Calculated properties

With transition-state theory on rev-vdW-DF2//r2SCAN+rVV10, we obtain for the reaction SiMe2(nOct)(NMe2) → C12H28NSi* + H* (by C-H scission, with the H going to the surface's N; SiMe2(nOct)(NMe2) = (dimethylamino)dimethyl(octyl)silane) on TiN(100) (clean surface) (1.78 nm² slab cell, gas phase at 10 Pa) (remark: this method missed its lab check on sticking probabilities; crowded by its periodic images; the product can fall back, so it assumes a further step that takes 1 s; with estimated vibrations) a log10 of the net rate per site in s⁻¹, ignoring competing reactions (150 °C) of -11.3, a log10 of the net rate per site in s⁻¹, ignoring competing reactions (250 °C) of -11.9, a log10 of the net rate per site in s⁻¹, ignoring competing reactions (350 °C) of -12.6 and a log10 of the net rate per site in s⁻¹, ignoring competing reactions (450 °C) of -13.1.

With transition-state theory on HSE06-D3(BJ)//r2SCAN+rVV10, we obtain for the reaction O-[C4H12NSi]* + Hf(OiPr)4 → O-Hf(OiPr)3* + [C4H12NSi]OiPr (Hf(OiPr)4 = tetraisopropoxohafnium) at a full inhibitor layer of bis(dimethylamino)dimethylsilane (bound by SiMe2(NMe2)2 + H* → SiC4H12N* + C2H7N; 1.7 per nm²) on a-HfO₂ with an OH site density of 6.7 sites/nm² (1.19 nm² slab cell, gas phase at 10 Pa) (remark: not checked against measurements; crowded by its periodic images; one patch of a glass that a learned potential made; with estimated vibrations) a log10 of the net rate per site in s⁻¹, ignoring competing reactions (150 °C) of -17.9, a log10 of the net rate per site in s⁻¹, ignoring competing reactions (250 °C) of -15.4 and a log10 of the net rate per site in s⁻¹, ignoring competing reactions (350 °C) of -13.7.

With transition-state theory on r2SCAN+rVV10, we obtain for the reaction [C6H5O]* + HfCl4 → Cl* + [C6H5O]HfCl3 at a full inhibitor layer of phenol (bound by phenol + OH* → C6H5O* + H2O; 4.1 per nm²), less one molecule per cell, on a-SiO₂ with an OH site density of 4.1 sites/nm² (1.45 nm² slab cell, gas phase at 10 Pa) (remark: not checked against measurements; an unconfirmed saddle; one patch of a glass that a learned potential made; the slab has a lower form; with estimated vibrations) a log10 of the net rate per site in s⁻¹, ignoring competing reactions (150 °C) of -9.6, a log10 of the net rate per site in s⁻¹, ignoring competing reactions (250 °C) of -8.0 and a log10 of the net rate per site in s⁻¹, ignoring competing reactions (350 °C) of -6.9.

With transition-state theory on optB88-vdW//r2SCAN+rVV10, we obtain for the reaction RuO4 → RuO4* (between the inhibitors) at a full inhibitor layer of butyltrihydroxysilane (bound by Si(nBu)(OH)3 → SiC4H11O3* + ½ H2; 5.4 per nm²), less one molecule per cell, on clean Cu(111) (1.48 nm² slab cell, gas phase at 10 Pa) (remark: not checked against measurements; from a constrained structure, not a true saddle; the inhibitors move aside, over an unknown barrier; the reference layer relaxed to a lower form; the top may be a constrained point on the way into the layer; with estimated vibrations) a log10 of the net rate per site in s⁻¹, ignoring competing reactions (150 °C) of 1.6, a log10 of the net rate per site in s⁻¹, ignoring competing reactions (250 °C) of -0.6 and a log10 of the net rate per site in s⁻¹, ignoring competing reactions (350 °C) of -2.5.